Computed values

formula & symmetry & method & result \\
\hline
NiCuAg2F6 & P2_1/c, monoclinic & HSE06 & max. abs. magnetic moment per Ni atom (within atomic spheres) 1.74 μB; max. abs. magnetic moment per Cu atom (within atomic spheres) 0.82 μB \\
Ba3Ge2Bi & Pmc2_1, orthorhombic & HSE06 & computed fundamental gap including spin–orbit effects 0.00 eV \\